Simulation summary

formula, method, remark, signed vertical distance of Ga above the clean slab's top atoms [Å], shift of Ga from its lattice site [Å], closest gallium–titanium contact distance [Å], Bader charge on Ga [e], Δr_max (host atoms) [Å]
(0001) face of titanium with one gallium atom incorporated substitutionally in its first atomic layer, rev-vdW-DF2, "magnetic, but relaxed without spin; not fully relaxed", 0.21, 0.21, 2.87, -1.16, 0.08